Simulation summary

Calculations on tetragonal Be$_{12}$Pd (space group I4/mmm, no. 139) (r2SCAN structure) with LAK yield an average Fermi velocity of 6.88 ×10⁵ m/s.
Calculations on the reaction TiBr* + H* → Ti* + HBr* on Al-terminated Al3Ti(110) with rev-vdW-DF2 (remark: this method puts whole depositions too far uphill; the program warned about an electronic state) yield a surface reaction energy ΔE, each adsorbate in its own cell of 2.27 eV.
With r2SCAN, we obtain for orthorhombic Ba$_{3}$Ge$_{5}$ (space group Cmcm, no. 63) (r2SCAN structure, axes b < a < c) a ρλ along the a axis at constant λ of 39.3 ×10⁻¹⁶ Ω m², a ρ₀λ product along b (constant mean free path approximation) of 38.9 ×10⁻¹⁶ Ω m², a c-axis ρ₀λ figure of merit in the constant-mean-free-path approximation of 32.5 ×10⁻¹⁶ Ω m² and a ρλ product (constant mean free path, from the direction-averaged conductivity) of 36.6 ×10⁻¹⁶ Ω m².
Calculations on bis(tert-butylimido)bis(dimethylamido)molybdenum adsorbed on a full inhibitor layer of acetic acid (bound by AcOH + OH* → C2H3O2* + H2O; 3.4 per nm²), less one molecule per cell, on amorphous SiO2 with 4.1 OH per nm² (1.45 nm² cell) with rev-vdW-DF2//r2SCAN+rVV10 (remark: not checked against measurements; one patch of a glass that a learned potential made; the slab has a lower form) yield a molecular adsorption energy (negative if bound) of -0.81 eV.
With r2SCAN, we obtain for cubic elemental rhodium (space group Fm$\bar{3}$m, no. 225) (in compression along [111], other stresses relaxed) (remark: run without spin, though a magnetic state lies lower at the highest stress; past the first instability in r2SCAN) a ΔV/V$_{0}$ at a compressive strain of 12% of -3.7 %, a ΔV/V$_{0}$ at a compressive strain of 14% of -3.2 %, a ΔV/V$_{0}$ at a compressive strain of 15% of -2.3 %, a ΔV/V$_{0}$ at a compressive strain of 15.5% of -2.0 %, a ΔV/V$_{0}$ at a compressive strain of 16% of -1.5 % and a ΔV/V$_{0}$ at a compressive strain of 16.5% of -1.0 %.
With r2SCAN, we obtain for a vacancy of O in HfSiO4 (space group I41/amd) (net spin 1 μB at charge -1 and 0 μB at charge -2) (remark: one charge is never the lowest (negative U); the spin is unsure; a lower electronic state was found; such values missed their lab check) a Franck–Condon shift d$_{FC}$ in charge state -1, from the geometry of charge state -2 of 0.99 eV, a Huang–Rhys factor on the q = -1 potential energy surface, starting from the q = -2 structure of 35, an effective phonon frequency ħΩ for charge state -1 in the -1/-2 configuration coordinate diagram of 22 meV, a Franck–Condon shift d$_{FC}$ in charge state -2, from the geometry of charge state -1 of 0.92 eV, a Huang–Rhys factor on the q = -2 potential energy surface, starting from the q = -1 structure of 28 and an effective phonon frequency ħΩ for charge state -2 in the -1/-2 configuration coordinate diagram of 24 meV.
Calculations on gaseous IrOF4⁺ (singlet, cation of: tetrafluorooxoiridium) with ωB97X-D3(BJ) yield a zero point energy (ZPE) of 0.381 eV, a lowest vibrational frequency in the harmonic approximation of 109 cm⁻¹ and a maximum harmonic wavenumber ν̃_max of 1200 cm⁻¹.
Calculations on a Ga atom (bonded to 4 O; 3.35 Å from the defect) at interstitial H (charge +1; as a hydroxyl; nearest metals Ga at 2.6 Å, Zn at 2.6 Å, Ga at 2.6 Å, Ga at 2.9 Å and Ga at 3.3 Å) in In-Ga-Zn oxide (amorphous, 2:3:1 metal atomic ratio) with r2SCAN (remark: such values missed their lab check; a learned potential made the glass) yield a C_Q(⁷¹Ga) of -12.3 MHz and a η$_{Q}$ of 0.36.
Calculations on gaseous HfCl(NH2)2 (name: diamidochlorohafnium) with ωB97M-V//ωB97X-D3(BJ) yield a Hf 5d contribution to the hole orbital after ionisation without geometry relaxation of 58 %, a Hf 6s contribution to the hole orbital after ionisation without geometry relaxation of 35 %, a vacated-MO fraction outside the free atoms' occupied AO shells (vertical ionization) of 6 % and a root-mean-square orbital radius r$_{rms}$ of the electron removed by vertical ionization of 1.7 Å.
With r2SCAN + transition-state theory with a kT/h prefactor, we obtain for Si dangling bond back-bonded to two Si and one O near the interface of the HfO$_{2}$/SiO$_{2}$/Si(001) stack (0.5 Å into the Si from interface 4, the lower (001) face of Si against SiO2, total charge -1, reaction: Si-H + H in a bond of the channel → bare Si + H2) (remark: one path at one site in one model; the bonds that change differ from those named; the same calculation in HSE06 missed its lab check) a log10 of the ZPE-corrected forward rate constant in s⁻¹ at 125 °C of -3.3 and a log10 of the ZPE-corrected forward rate constant in s⁻¹ at 400 °C of 3.6.
Calculations on Mo(CO)6 adsorbed on a full inhibitor layer of acetylacetone (enol) (bound by Hacac → C5H7O2* + ½ H2; 3.3 per nm²) on clean Mo(110) surface (1.54 nm² cell) with r2SCAN+rVV10 (remark: not checked against measurements) yield a molecular adsorption energy (negative if bound) of -0.47 eV.
Calculations on N in place of one Rh atom 0.8 Å below the Si-terminated MnP-type RhSi(011) surface (axes b < a < c, N relaxes off the site) with BEEF-vdW on rescaled rev-vdW-DF2 geometries (remark: the same calculation in rev-vdW-DF2 missed its lab check on pure metals) yield a substitution energy E$_{sub}$ with NH$_{3}$ gas minus 3/2 H$_{2}$ as the N reservoir and solid Rh as the Rh reservoir of 3.15 eV and a solute segregation energy (zero at the corresponding site 3.3 Å deep, negative where this site is more stable) of -0.37 eV.
With PBEsol, we obtain for the band of the bend of GeH bonded to three Ge (2 modes per cell) at the reacting site before the step Ge-H* + SiMe3(NMe2) → Ge-SiMe3* + HNMe2 on 2×1-reconstructed (100) face of germanium with one hydrogen atom chemisorbed on every dimer atom (1.3 nm² cell) (remark: not checked against measurements; rough, from few k-points) an IR intensity per cell summed over both in-plane directions of 1100 km/mol.
With PBEsol ΔSCF on r2SCAN+rVV10 geometries, we obtain for a C atom (bonded to H and 2 C; C-C 1.39 Å) of intact adsorbed pyridine on bare AlN(10-10) (coverage 1.08 per nm²) (remark: not checked against measurements; less sure, as electrons probably drifted into a level that the hole pulls down) a core-level C 1s binding-energy shift (relative to C bonded to H and 2 C in gaseous pyridine, 1.39 and 1.39 Å from its heavy neighbours) of 0.01 eV.
With r2SCAN, we obtain for a Li$_\text{i}$ center in zinc-blende boron nitride (in the lowest form on its migration path) (remark: not checked against measurements) a charge-state +1 relaxation volume, Fermi level pinned to the valence band edge of 5.9 Å^3 and a defect relaxation volume in charge state +1 at E$_{F}$ = E$_{CBM}$ of 6.4 Å^3.
Calculations on Hf$_{0.5}$Zr$_{0.5}$O$_{2}$:Gd (6.25 cat%) in the monoclinic P21/c phase with compensating V_O on 1.56% of sites (clamped to the polar phase's (001) plane at -2% biaxial strain, in its own lowest orientation, one quasi-random Hf15Zr15Gd2O63 cell) with HSE06 on r2SCAN+rVV10 geometries (remark: not checked against measurements; 4f levels left out) yield a shift of the highest occupied level from its position in the polar Pca2_1 film, using anion alignment of -0.08 eV and a CBM relative to the polar Pca21 film's CBM, anion-aligned of 0.35 eV.
Calculations on a W$_\text{i}$ center in hexagonal cadmium(II) selenide with DD-RSH-CAM (remark: this charge state isn't settled) yield a d$_{NN}$(W–Se) at q = +3 of 2.69 Å and a d$_{NN}$(W–Se) at q = +2 of 2.68 Å.
Calculations on zinc-blende-type Al$_{0.67}$Sc$_{0.33}$N alloyed with Y at a cation fraction of 12.5% (stress-free, one quasi-random Al26Sc16Y6N48 cell) with PBEsol (remark: not checked against measurements) yield an energy relative to the wurtzite phase of 143.5 meV per formula unit.
Calculations on the reaction O-H* + MoF6 → O-MoF5* + HF at a full inhibitor layer of ethanol (bound by EtOH + OH* → C2H5O* + H2O; 5.4 per nm²), less one molecule per cell, on a-Al$_{2}$O$_{3}$ (7.2 OH/nm²) (1.11 nm² cell) with r2SCAN+rVV10 (remark: not checked against measurements; one patch of a glass that a learned potential made; the slab has a lower form) yield a transition-state energy relative to the separated reactants of 0.32 eV, an activation energy from the adsorbed state of 1.18 eV, an E$_{TS}$(inhibited) − E$_{TS}$(uninhibited), each at its best site of 1.57 eV, a final-state energy with products adsorbed, relative to reactants at infinite separation of -0.63 eV and an E(separated products) − E(separated reactants) of -0.50 eV.
With HSE06, we obtain for a vacancy of Zn next to a vacancy of Zn in zinc-blende ZnS (space group F-43m) (in its lowest form at each charge) (remark: not checked against measurements) an algebraically smallest eigenvalue of P$_{ij}$, the elastic dipole tensor, in the -2 charge state with E$_{F}$ at the valence-band edge (positive if the crystal expands) of -8.2 eV, a middle eigenvalue of the elastic dipole tensor, charge state -2, E$_{F}$ at the valence band maximum (positive for lattice expansion) of -2.0 eV and a maximum principal elastic dipole, charge -2, E$_{F}$ − E$_{VBM}$ = 0 (positive for expansion) of -0.8 eV.
Calculations on the elementary step CH$_{3}$C(CH$_{2}$)NCHC* + * → CH$_{3}$C(CH)NCHC* + H* on CoSi$_{2}$(111) with Si termination with harmonic transition-state theory on r2SCAN+rVV10//rev-vdW-DF2 (remark: the same calculation in rev-vdW-DF2 missed its lab check on barriers) yield a decadic logarithm of the forward rate coefficient in s⁻¹ at 200 °C of 11.4, a decadic logarithm of the forward rate coefficient in s⁻¹ at 300 °C of 11.8, a decadic logarithm of the forward rate coefficient in s⁻¹ at 400 °C of 12.0 and a lg(k$_{rev}$/s⁻¹) at 300 °C, site-normalised, unit coverages of 7.3.
With rev-vdW-DF2, we obtain for a CH$_{2}$CH surface species on C54-TiSi$_{2}$(131) with Si and Ti in the outermost layer (axis lengths a < b < c) a Bader charge on the adsorbate (net) of -1.31 e, a work-function difference between the surface with and without the adsorbate, one adsorbate per 1.11 nm² of -0.05 eV and an ω$_{max}$ of the adsorbate (harmonic) of 3064 cm⁻¹.
With r2SCAN molecular dynamics, we obtain for the recoil ejection of S from the surface of ML MoS$_{2}$ (kick 50° from the outward normal at a random open azimuth to the S atom, which has 3 S-Mo bonds to the surface and is outermost, 1.40 nm² cell at 0 K) (remark: not checked against measurements) an estimated final outward KE of ejected S following a recoil of 12.22 eV of 0.05 eV, an estimated final outward KE of ejected S following a recoil of 12.89 eV of 0.37 eV and an estimated final outward KE of ejected S following a recoil of 13.6 eV of 0.66 eV.
Calculations on SiH2Cl2 adsorbed on Si(100)-(2×1), with one NH2 and one H on each dimer, and every NH2 on the same side of the row (coverage 0.85 per nm², reacted: split into SiNH4Cl (with NH2 from the surface, unbound) and Cl (on Si), 1 Si-Cl bond opened) with RPBE-D3//r2SCAN+rVV10 (remark: not checked against measurements; other products may be lower) yield an adsorption energy with surface reaction, referenced to the gas-phase molecule (exothermic negative) of -0.74 eV.
With PBEsol + spin-orbit coupling + Landauer transport, we obtain for S at the Σ5 (310)[001] symmetric tilt grain boundary in fcc Ir (interstitial, 1.07 solute atoms per nm²) (remark: the same calculation in r2SCAN missed its lab check on pure metals' clean boundaries; may not be converged) an excess specific resistance relative to the clean boundary of -0.043 fΩ m², a RA of 0.783 fΩ m², a mean probability of electron backscattering at the interface of 60.4 % and a Landauer conductance per unit area of 0.7722 ×10¹⁵ S/m².
Calculations on non-polar orthorhombic (Pbcn) HfO2 with Mn on 3.12% of the cation sites and compensating vacancies on 1.56% of the O sites (stress-free, one quasi-random Hf31MnO63 cell) with r2SCAN+rVV10 (remark: not checked against measurements) yield a relative energy with respect to the ferroelectric Pca2_1 phase of 80.9 meV per formula unit.
Calculations on Al diffusion by exchange with a vacancy in tetragonal iridium(IV) oxide (space group P4$_{2}$/mnm, no. 136) (on Ir's site, paired with a vacancy of Ir, rich limits set by the pure elements or spontaneous vacancies, ignoring other compounds) with PBEsol on r2SCAN geometries (remark: the same calculation in r2SCAN missed its lab check; diffusion in real samples may be far faster) yield an activation energy of diffusion with equilibrium vacancies, Ir-rich of 7.68 eV and an activation energy of diffusion with equilibrium vacancies, O-rich of 5.03 eV.
Calculations on polar orthorhombic (Pca21) Hf$_{0.5}$Zr$_{0.5}$O$_{2}$ with Sc on 6.25% of the cation sites and compensating vacancies on 1.56% of the O sites ((001) film at -1% biaxial strain, one quasi-random Hf15Zr15Sc2O63 cell, uniform polarization reversal through the tetragonal structure) with r2SCAN+rVV10 (remark: not checked against measurements) yield a ferroelectric switching energy barrier of 48.1 meV per formula unit, an energy offset of the reversed-polarization state from the starting state, without dopant migration of 6.4 meV per formula unit and a half the switched polarization along c of 52.9 μC/cm².
Calculations on the gas-phase dissociative electron attachment e⁻ + Ti(OMe) → Ti + OCH3⁻ with B2GP-PLYP-D3(BJ)//ωB97X-D3(BJ) (remark: not checked against measurements; a ground state's spin is unsure) yield a minimum energy thermochemically required for the reaction at 0 K of 2.35 eV.
With r2SCAN+rVV10, we obtain for wurtzite Zn$_{0.67}$Mg$_{0.33}$O:Sc with 4.17% cation-site substitution and 2.08% of cation sites vacant for charge compensation (stress-free, one quasi-random Zn29Mg16Sc2O48 cell) an effective coordination number of oxygen of 3.9 and a d$_{mean}$(O), bond length of 1.970 Å.
With r2SCAN+rVV10, we obtain for polar orthorhombic (Pca21) Hf$_{0.5}$Zr$_{0.5}$O$_{2}$ with Ca on 3.12% of the cation sites and compensating vacancies on 1.56% of the O sites ((111) film at -2% biaxial strain, one quasi-random Zr16Hf15CaO63 cell, lowest unconstrained path found for polarization reversal in 32 formula units) (remark: not checked against measurements) a ferroelectric switching energy barrier of 29.9 meV per formula unit.
With r2SCAN, we obtain for sulfur substituted for copper at the (101)[010] symmetrical tilt grain boundary in theta-CuAl$_{2}$ (one solute atom per 0.92 nm²) (remark: not checked against measurements; a lower structure of the clean boundary exists) a ΔW$_{sep}$ per solute atom (Rice-Wang), as-cleaved solute site, negative for embrittlement of -1.52 eV, a ΔW$_{sep}$ per unit area, no solute redistribution after cleavage of -0.26 J m-2 and a solute segregation energy to the free surface of CuAl$_{2}$, substitutional bulk reference, no migration to another surface site after cleavage (negative favours segregation) of -2.07 eV.